## RbAgMgS$_{2}$ [No. 67]
r2SCAN+rVV10 results
electron mass (along b): 0.40 m_e
electron mass (along a): 0.45 m_e
electron mass (along c): 0.77 m_e

## Sr$_{3}$MgIr$_{8}$ [No. 160]
r2SCAN meta-GGA results
interband ε2 (3 eV): 12
interband ε2 (5 eV): 6.3

## LaPuPd$_{2}$As$_{2}$O$_{2}$ [No. 99]
r2SCAN meta-GGA results
quadrupole coupling size (O): 0.914 MHz
highest NQR line (O): 0.254 MHz

## KAuPuS$_{3}$ [No. 63]
r2SCAN+rVV10 results
volume: 24.4 Å³ per atom

## Sc2Rh5GeB2 [P4/mbm]
r2SCAN meta-GGA results
volume: 13.1 Å³ per atom

## KTlFe$_{2}$Cl$_{8}$ [No. 12]
r2SCAN+U+rVV10 results
energy above hull: 30 meV/atom
density: 2.94 g/cm³
formation energy with spin-orbit coupling: -1.256 eV/atom

## BaCuP [No. 63]
r2SCAN+rVV10 results
field gradient Vzz (Ba): 8.02 ×10²¹ V/m²
field gradient's asymmetry (Ba): 0.28
quadrupole coupling size (Ba): 45.8 MHz
highest NQR line (Ba): 23.2 MHz
field gradient Vzz (Cu): -9.74 ×10²¹ V/m²
field gradient's asymmetry (Cu): 0.32

## SrPd$_{2}$InSn [No. 11]
r2SCAN meta-GGA results
permittivity at 633 nm (ε1): -10
permittivity at 633 nm (ε2): 9.1

## LaZnSn$_{2}$ [No. 129]
r2SCAN meta-GGA results
reflectance (450 nm): 50 %
reflectance (550 nm): 52 %
reflectance (633 nm): 52 %
reflectance (650 nm): 52 %

## FeAsO$_{4}$ [No. 82]
r2SCAN+U results
Neel temperature: 17 K
mean field temperature: 26 K
Curie Weiss temperature: -55 K
magnon bandwidth: 4.2 meV
fastest magnon speed: 2.5 km/s
slowest magnon speed: 0.91 km/s

## MnNi$_{5}$Se [No. 123]
r2SCAN meta-GGA results
largest spin moment within a sphere: 3.71 μB

## SmDyEr$_{2}$N$_{4}$ [No. 10]
r2SCAN shifted to the HSE06 gap results
refractive index at long wavelengths: 3.16
electronic permittivity: 9.99
refractive index at 589 nm: 2.88
birefringence at long wavelengths: 0.014
birefringence at 589 nm: 0.011
onset of direct absorption at 1 per μm: 1.09 eV

## YScPd4Zn2 [R-3m]
r2SCAN meta-GGA results
electrons per atom (filled shells, Zn 3d): 10
band centre from the Fermi level (filled shells, Zn 3d): -7.29 eV

## Zr$_{6}$IrSe$_{2}$ [No. 189]
r2SCAN meta-GGA results
absorption of a small sphere in water (400 to 700 nm): 14 μm²/μm³
absorption of a small sphere in water (700 to 1350 nm): 3.7 μm²/μm³

## ordered Sr$_{0.5}$Ca$_{0.5}$P [No. 189]
r2SCAN+rVV10 results
shear modulus: 33.7 GPa
Young's modulus: 83.6 GPa
Poisson ratio: 0.24
density: 3.03 g/cm³
hydrostatic bulk modulus: 53.8 GPa
universal anisotropy index: 0.05

## Ac2MnSnO6 [C2/m]
r2SCAN+U results
field gradient Vzz (Mn): -1.32 ×10²¹ V/m²
field gradient's asymmetry (Mn): 0.41
quadrupole coupling size (Mn): 10.5 MHz
highest NQR line (Mn): 3.05 MHz
field gradient Vzz (Ac): -25.9 ×10²¹ V/m²
field gradient's asymmetry (Ac): 0.81

## Na$_{3}$CuFe$_{3}$O$_{8}$ [No. 166]
r2SCAN+U results
formation energy: -1.52 eV per atom

## ZrPdIn$_{5}$ [No. 123]
r2SCAN meta-GGA results
bulk modulus: 84 GPa

## TmAu$_{3}$ [No. 59]
r2SCAN meta-GGA results
permittivity at 633 nm (ε1): -9.5
permittivity at 633 nm (ε2): 17

## Hf5Mn4Pt [P4/mmm]
r2SCAN meta-GGA results
states at Fermi level with spin-orbit coupling: 0.77 per eV per atom
cohesive energy with spin-orbit coupling: 5.07 eV/atom

## Cu2GaTeS2 [Cc]
r2SCAN meta-GGA results
nearest neighbours (Cu–S): 2.28 Å
nearest neighbours (Ga–S): 2.28 Å
nearest neighbours (Cu–Te): 2.57 Å

## CsAg$_{2}$VO$_{4}$ [No. 121]
r2SCAN meta-GGA results
mean Bader basin volume (Cs): 28.4 Å³
mean Bader basin volume (Ag): 20.1 Å³
mean Bader basin volume (V): 7.6 Å³
mean Bader basin volume (O): 14.4 Å³

## Au$_{2}$Ge$_{2}$Bi [No. 139]
r2SCAN meta-GGA results
resistivity times mean free path along worst axis: 24.1 ×10⁻¹⁶ Ω m²

## SrMgAu [No. 189]
r2SCAN meta-GGA results
states at Fermi level with spin-orbit coupling: 0.63 per eV per atom